- low-density amorphous structure of InGaZnO4 at 5.53 grams per cubic centimetre, O atom (bonded to 3 Ga; 3.52 Å from the defect) at interstitial H (charge -1; as a hydroxyl; nearest metals Ga at 2.4 Å, Ga at 2.5 Å, Zn at 2.5 Å, Zn at 2.7 Å and In at 2.9 Å): r2SCAN (remark: such values missed their lab check; a learned potential made the glass; metals trap two of the electrons, and in HSE06 such forms are almost never as stable as charge +1; includes a lasting rearrangement of the glass) ¹⁷O quadrupolar coupling constant C_Q 5.69 MHz, asymmetry parameter of the nuclear quadrupole interaction 0.56